Simulation summary

Si, C-N pair (Cᵢ–Nᵢ), charge -1, Cs symmetry by HSE06 at r²SCAN's lattice -> mean distance from N to 3 Si neighbours (for the defect's N, 64-site cell, one k-point) 1.739 Å, mean distance from C to 3 Si neighbours (for the defect's C, 64-site cell, one k-point) 1.775 Å